Calculated properties

Compound  Space group  Case  Method  Average electron effective mass [m_e]
In2ScAlN4  No. 6  on the lattice of In2GaAlN4  DFT-LDA  0.21
monoclinic Ag2CO3  -  -2.4% uniaxial strain along [010], other dimensions held  r2SCAN meta-GGA  0.76
Zn3SeTe2  No. 156  -  r2SCAN meta-GGA  0.14
Cd10SSe9  No. 8  +4.5% shear strain between [010] and [100]  r2SCAN meta-GGA  0.10
MgCdAl4O8  No. 216  -  DFT (PBE)  0.33
In3ScO6  No. 148  R-3 order with 50% unlike pairs  SCAN  0.28
K2LiVS4  No. 70  +2% biaxial strain in the (001) plane, other dimensions held  PBEsol+U  1.85
In3AlN4  No. 8  -1.5% biaxial strain in the (001) plane  r2SCAN meta-GGA  0.11